Computed values

tetragonal CdBe3Te4 in I-42m by r²SCAN => formation enthalpy -0.45 eV/atom
tetragonal LaInO in P4/nmm by GGA-PBEsol => formation enthalpy -2.12 eV/atom
cubic MnRhNiGa in F-43m by GGA-PBEsol => formation enthalpy -0.35 eV/atom
Ca4RuO6 in R-3c by r²SCAN => formation enthalpy -2.71 eV/atom
orthorhombic ordered AlP0.5Sb0.5 in Pmc2_1 by GGA-PBEsol => formation enthalpy -0.29 eV/atom
monoclinic Ta2Nb3Fe in Cm by r²SCAN => formation enthalpy 0.05 eV/atom
Y3InS in Cmcm by PET-OMat-S (machine-learned potential) => formation enthalpy -1.08 eV/atom
Cu4Pd2AuSn in Amm2 by r²SCAN => formation enthalpy -0.17 eV/atom
rhombohedral InGa3Al2N6 in R3 by LAK (remark: doubtful: it includes the strain energy of another functional's geometry) => formation enthalpy -0.89 eV/atom
tetragonal TiPd2Zn in I4/mmm by GGA-PBEsol => formation enthalpy -0.64 eV/atom
BaMgCu2 in R-3m by SevenNet-l3i5 (machine-learned potential) => formation enthalpy -0.08 eV/atom
tetragonal CrPO5 in P4/n by optPBE-vdW => formation enthalpy -2.09 eV/atom
rhombohedral BaRa2Al3Si3H3 in R3 by HSE => formation enthalpy -0.44 eV/atom
monoclinic In2AlGaO6 in Cm by RPA@r2SCAN => formation enthalpy -2.22 eV/atom
tetragonal Zr3Fe2Ir in P4/mmm by GGA-PBEsol => formation enthalpy -0.43 eV/atom
monoclinic WMo2S4Te2 in Cm, 2D slab, 1 layer by PET-OMat-S+D3(BJ) (machine-learned potential) => formation enthalpy -0.63 eV/atom
monoclinic Ga2Al6As6BiSb in Cm by r²SCAN => formation enthalpy -0.41 eV/atom
rhombohedral Mg8LaSb6 in R-3 by HSE (remark: doubtful: it includes the strain energy of another functional's geometry) => formation enthalpy -0.59 eV/atom
tetragonal Ta2MoO6 in P4_2/mnm by r²SCAN => formation enthalpy -2.61 eV/atom
orthorhombic NbFeGe in Pnma by r²SCAN => formation enthalpy -0.22 eV/atom
monoclinic Hf3N4 in C2/m by PET-MAD-S 1.6 (machine-learned potential) => formation enthalpy -1.93 eV/atom
pyrochlore Lu2Zr2O7 by GGA-PBEsol => formation enthalpy -3.48 eV/atom
orthorhombic InAl2As3 in Pmn2_1 by PET-OMat-S (machine-learned potential) => formation enthalpy -0.38 eV/atom
HfTiSiGeO8 in Imm2 by DFT-LDA (remark: doubtful: it includes the strain energy of another functional's geometry) => formation enthalpy -3.02 eV/atom